First-principles data

GeSi3O8 (space group Cmmm), on the lattice of SnSi3O8 by TM -> computed minimum direct energy gap 2.923 eV
monoclinic KBi2NbSe6 (space group C2/m) by HSE06 -> computed minimum direct energy gap 0.652 eV
monoclinic Ca2UP2O10 (space group C2/m) by HSE06 -> computed minimum direct energy gap 4.137 eV
chalcopyrite copper aluminium ditelluride, (001) plane strained biaxially by +1.5% by HSE06 -> computed minimum direct energy gap 2.113 eV, harmonic mean of the directional hole effective masses 0.311 m₀, E_strain 2.634 meV/atom, half-trace of the in-plane stress tensor (compression negative) 0.922 GPa; vs experiment: unstrained CuAlTe2 (I-42d): band gap = 2.06 eV (approximate)
triclinic C11H17NO3 (space group P1), uniaxial strain ∥ [001]: -0.75% by HSE06+D3(BJ) -> computed minimum direct energy gap 5.671 eV
tetragonal Pb3GeSe4 (space group I4/mmm) by evGW@r²SCAN -> computed minimum direct energy gap 0.557 eV, median photon energy of the optical transitions 2.770 eV
monoclinic ordered PdSe0.5S1.5 (space group P2_1), (001) plane strained biaxially by -0.8% by M06-SX -> computed minimum direct energy gap 2.065 eV
monoclinic Pb2MgSnSe2S2 (space group Pm), same cell size and shape as Pb2CdSnSe2S2 by r2SCAN (remark: doubtful: the gap is so narrow that the bands may be crossed or inverted) -> computed minimum direct energy gap 0.088 eV
rhombohedral Cd6S5Te (space group R3), uniaxial strain ∥ [1-100]: -0.5% by PBEsol -> computed minimum direct energy gap 0.842 eV
monoclinic C20H18 (space group C2) by HSE06+D3(BJ) -> computed minimum direct energy gap 4.107 eV
tetragonal SrPbCr2O8 (space group I-4m2), same cell size and shape as SrCaCr2O8 by CAM-B3LYP+SOC -> computed minimum direct energy gap 6.476 eV, C11 162.6 GPa, C12 34.78 GPa, C13 62.38 GPa, C33 235.9 GPa, C44 21.25 GPa
Sn2ZrO4 (space group P42/mbc), on the lattice of Sn2TiO4 by r2SCAN -> computed minimum direct energy gap 1.761 eV
SrCaPd2O6 (space group Amm2), -1.6% uniaxial strain along [010] by PBEsol -> computed minimum direct energy gap 0.682 eV
RbMgAs (space group P4/nmm) by PBEsol+D3(BJ) -> computed minimum direct energy gap 1.472 eV
α-perfluoromethane (space group C2/c), (001) plane strained biaxially by +1.5% by HLE17 -> computed minimum direct energy gap 11.44 eV
triclinic C14H4S12 (space group P-1), (001) plane strained biaxially by -1% by DD-r²SCANH -> computed minimum direct energy gap 2.694 eV